Computed values

r2SCAN meta-GGA predicts that rhombohedral Al$_{7}$Au$_{3}$Pr (R$\bar{3}$c) has a mean Bader basin volume (Pr) of 19.9 Å³, a mean Bader basin volume (Au) of 35.4 Å³ and a mean Bader basin volume (Al) of 10.8 Å³.